Computed values

RPBE run on S diffusion along the coincidence interface of Ir(111) with bcc Ta(110), 6:5 coincidence cell, rotation angle 19.5°, Ta strained by 0.8% and -1.3% (remark: the same calculation in r2SCAN missed its lab check; an idealized interface) finished: relative energy of substitutional S, referenced to the most stable S state there = 0.16 eV